Calculated properties

BaB2C2 [I4/mcm] | r2SCAN | mean on site force constant (Ba): 94 N/m | mean on site force constant (B): 372 N/m | mean on site force constant (C): 380 N/m
Ba2Cu2HfSe5 [C2/m], electrons | r2SCAN + SOC (remark: The undoped crystal's own electrons and holes change the coefficient by 10 μV/K or more up to 10¹⁸ per cm³ at 300 K, up to 10¹⁹ at 600 K and up to 10²⁰ at 900 K, and the second set's often at heavier doping and lower temperature too. Those values hang on the gap, and on giving electrons and holes the same relaxation time. r2SCAN usually makes a gap too narrow. HSE06 gives these bands a gap of 0.67 eV) | highest power factor over relaxation time (300 K): 5.4 ×10¹⁰ W/(m K² s) | highest power factor over relaxation time (600 K): 16 ×10¹⁰ W/(m K² s) | highest power factor over relaxation time (900 K): 23 ×10¹⁰ W/(m K² s)
Al2Ca2Se5 [P-3m1, #164], 300 K | r2SCAN+rVV10 | frequency below which heat is carried (50%): 60 cm-1 | frequency below which heat is carried (90%): 115 cm-1
PbAlO2H2F3 [P-1, #2], 300 K | r2SCAN+rVV10 | lattice thermal conductivity: 2.7 W/(m K) | isotopically pure lattice thermal conductivity: 2.7 W/(m K) | lattice thermal conductivity in 100 nm grains: 2.0 W/(m K) | lattice thermal diffusivity: 1.1 mm²/s | isochoric heat capacity: 2.55 MJ/(m³ K) | heat capacity weighted anharmonic linewidth percent of frequency: 3.6
BiSr4SbO [I4mm, #107] | r2SCAN and r2SCAN+rVV10 | refractive indices for light polarised (across c): 2.789 | refractive indices for light polarised (along c): 2.696
FeMnSi2O6 [C2/c, #15], 300 K | r2SCAN+U | cubic forces at classical thermal displacements percent of harmonic: 14 | four phonon percent of heat carrying phonons scattering: 11 | tunnelling percent of conductivity: 12
Ga2Te5 [Cc, #9] | r2SCAN+rVV10 and r2SCAN (remark: signs depend on the cell's orientation) | piezoelectric strain coefficient (d11): 1.2 pC/N | piezoelectric strain coefficient (d12): -0.1 pC/N | piezoelectric strain coefficient (d13): -0.3 pC/N | piezoelectric strain coefficient (d15): -173 pC/N | piezoelectric strain coefficient (d24): -6.2 pC/N | piezoelectric strain coefficient (d26): 0.0 pC/N
Al2SbAs [I-42d], electrons | HSE06 + SOC | Seebeck coefficient at 900 K (doping 1e+18 per cm³): -625 μV/K | Seebeck coefficient at 900 K (doping 1e+19 per cm³): -428 μV/K | Seebeck coefficient at 900 K (doping 1e+20 per cm³): -238 μV/K | Seebeck coefficient at 900 K (doping 1e+21 per cm³): -98 μV/K